Calculated properties

According to r²SCAN, fergusonite LaNbO4 in C2/c has an electron effective mass along c of 1.2 m_e, an effective mass of electrons normal to the (100) plane of 2.2 m_e and a conduction-band effective mass along b of 2.7 m_e.
According to r²SCAN, YbRhAl in Pnma (remark: metallic, and in good metals electrons carry most of the heat) has a ratio of bulk modulus to shear modulus of 2.82, a speed of longitudinal sound waves of 4.08 km/s, a shear sound velocity of 2.00 km/s, a v_m of 2.25 km/s, a Debye temperature of 253 K and a minimum lattice thermal conductivity κ_min of 0.64 W/(m·K).
According to r²SCAN, Ca2Ni4InSn3 in P-4m2 has an ε_2^inter(3 eV) of 7.5 and an ε_2^inter(5 eV) of 6.3.
At the r2SCAN+rVV10 level, Ba2PtBiN in P4/mmm shows a barium 5p occupation number per atom of 6.0, a mean energy of the filled barium 5p states measured from the Fermi level of -13.79 eV, a platinum 5d occupation number per atom of 8.5, a mean energy of the filled platinum 5d states measured from the Fermi level of -3.72 eV, a bismuth 6s occupation number per atom of 1.8 and a mean energy of the filled bismuth 6s states measured from the Fermi level of -10.12 eV.
At the r²SCAN level, Ni9PdAl2 in P4/mmm shows an ε_2^inter(3 eV) of 9.2 and an ε_2^inter(5 eV) of 6.6.
According to r²SCAN, MgHfPt4Zn2 in P4/mmm has a lightness in the CIE L*a*b* color space of 78, a color coordinate a* of 1, a CIELAB b* of 4 and a C* (CIELAB color) of 4.
At the HSE level, weberite Na2CuGaF7 shows a calculated band-gap energy of 4.66 eV.
According to r2SCAN+rVV10, Rb2CeCl8 in C2/m has a hull distance of 50 meV atom⁻¹, a cohesive energy (E_coh) of 3.43 eV atom⁻¹ and a calculated density of 2.78 g/cm³.
At the r²SCAN level, Sc4Zn2InGa in R-3m shows a scandium 3d occupation number per atom of 2.0, a mean energy of the filled scandium 3d states measured from the Fermi level of -1.67 eV, a zinc 3d occupation number per atom of 9.9, a mean energy of the filled zinc 3d states measured from the Fermi level of -7.39 eV, an indium 5s occupation number per atom of 1.3 and a mean energy of the filled indium 5s states measured from the Fermi level of -6.20 eV.
According to r²SCAN, YbP5 in P21/m has a ΔH_f of -0.53 eV atom⁻¹.
According to r2SCAN+rVV10 shifted to the HSE06 gap, C20H26Cl6N6O4Pu in P-1 has a refractive index at 589 nm in a direction 15° from the a axis of 1.60, a refractive index n at 34° from [010] (λ = 589 nm) of 1.78 and a n at 589 nm along the indicatrix axis 50° from the crystallographic c axis of 1.96.
At the r²SCAN level, Rh4Pt5 in I4/mmm shows a DOS at E_F with SOC of 1.45 per eV per atom and a binding energy per atom relative to free atoms (SOC included) of 5.22 eV atom⁻¹.
According to r2SCAN+rVV10, SrCaLa2Te4 in P2/m has a lightness in the CIE L*a*b* color space of 43, a color coordinate a* of 5, a CIELAB b* of -16 and a C* (CIELAB color) of 17.
At the r2SCAN+rVV10 level, Ti2AsTe2 in R-3m shows a bare intraband plasma frequency ħω_p of 3.20 eV, a lowest principal unscreened plasma frequency of 1.97 eV, an energy of the lowest-lying plasmon of 18.37 eV, an α_s (opaque sample) of 54 %, a visible light transmission (VLT) through a 10 nm film of 29 % and a spectral extent of optical hyperbolicity of 0.00 eV.
At the r2SCAN+SOC level, NaLi2AsS4 in Pmn21 shows a spin-orbit-induced spin splitting in the valence band of 0.00 meV and a spin splitting Δ_CB of 0.00 meV.
At the r²SCAN level, MgHf5Rh6 in Immm shows an ε_2^inter(0.5 eV) of 79, an ε_2^inter(0.75 eV) of 34, an ε_2^inter(1 eV) of 20, an ε_2^inter(1.25 eV) of 15, an ε_2^inter(1.5 eV) of 14 and an ε_2^inter(2 eV) of 10.